Formula  Symmetry  Method  Result  lab value
orthorhombic MoAgAsS  Pmn21, orthorhombic  r²SCAN+rVV10  ρ 6.95 g/cm^3; ΔE vs. competing phases 95 meV atom⁻¹; cohesive energy 4.22 eV atom⁻¹  -
monoclinic GeNbO  P21/c, monoclinic  DFT-r2SCAN  ρ 7.00 g/cm^3; ΔE vs. competing phases 82 meV atom⁻¹; cohesive energy 5.86 eV atom⁻¹; total DOS at the Fermi energy 0.34 per eV per atom  -
monoclinic CsBi5Fe6O17  C2, monoclinic  r²SCAN+rVV10  ρ 6.34 g/cm^3; ΔE vs. competing phases 81 meV atom⁻¹; cohesive energy 4.66 eV atom⁻¹  -
cubic BeB2 (beryllium diboride)  F-43m, cubic  DFT-r2SCAN  ρ 2.55 g/cm^3; cohesive energy 5.40 eV atom⁻¹  BeB2 (hexagonal, P6/mmm): density 2.42 g/cm³ (theoretical density)
tetragonal AlNb2O6  P42/mnm, tetragonal  DFT-PBEsol  ρ 5.34 g/cm^3; ΔE vs. competing phases 37 meV atom⁻¹  -
tetragonal Pd3Hg5Te  I-4m2, tetragonal  r²SCAN+rVV10  ρ 12.12 g/cm^3; cohesive energy 2.36 eV atom⁻¹; total DOS at the Fermi energy 0.266 per eV per atom  -
rhombohedral ordered Mg0.25Zn0.75S  R3m, rhombohedral  DFT-r2SCAN  ρ 3.70 g/cm^3; ΔE vs. competing phases 54 meV atom⁻¹; cohesive energy 3.34 eV atom⁻¹  -
monoclinic FeWCl6  Cm, monoclinic  r²SCAN+U+rVV10  ρ 3.82 g/cm^3; ΔE vs. competing phases 66 meV atom⁻¹  -
Sc3AlCrN5  P2/c  DFT-r2SCAN  ρ 4.64 g/cm^3; ΔE vs. competing phases 76 meV atom⁻¹; cohesive energy 6.05 eV atom⁻¹  -
hexagonal MgZr8Pb3C6  P63/mcm, hexagonal  DFT-r2SCAN  ρ 7.95 g/cm^3; ΔE vs. competing phases 114 meV atom⁻¹; cohesive energy 6.35 eV atom⁻¹; total DOS at the Fermi energy 0.27 per eV per atom  -
LiSm2YTe5  C2/m  r²SCAN+rVV10  ρ 5.82 g/cm^3; ΔE vs. competing phases 17 meV atom⁻¹  -
rhombohedral MgZrAs2Se6  R-3m, rhombohedral  r²SCAN+rVV10  ρ 5.23 g/cm^3; ΔE vs. competing phases 40 meV atom⁻¹; cohesive energy 3.81 eV atom⁻¹  -
monoclinic Cr2Bi3  P21/c, monoclinic  r²SCAN+rVV10  ρ 9.28 g/cm^3; ΔE vs. competing phases 63 meV atom⁻¹; cohesive energy 2.96 eV atom⁻¹; total DOS at the Fermi energy 0.22 per eV per atom  -
orthorhombic AgTiNS  Pmn21, orthorhombic  DFT-r2SCAN  ρ 5.56 g/cm^3; cohesive energy 4.88 eV atom⁻¹  -
monoclinic Sr2GeO3  P21/c, monoclinic  DFT-r2SCAN  ρ 4.85 g/cm^3; ΔE vs. competing phases 75 meV atom⁻¹; cohesive energy 5.18 eV atom⁻¹  -
tetragonal Nb5Co4Ge  P4/mmm, tetragonal  DFT-r2SCAN  ρ 8.53 g/cm^3; ΔE vs. competing phases 140 meV atom⁻¹; cohesive energy 5.60 eV atom⁻¹; total DOS at the Fermi energy 0.44 per eV per atom  -